Computed values

CdSbAsO6 (No. 163); r2SCAN meta-GGA; EFG V_zz (Cd): -2.36 ×10²¹ V/m²; quadrupole asymmetry parameter for cadmium: 0.00; EFG V_zz (Sb): 6.52 ×10²¹ V/m²; quadrupole asymmetry parameter for antimony: 0.00; magnitude of the Sb quadrupole coupling constant: 85.6 MHz; highest Sb NQR frequency: 25.7 MHz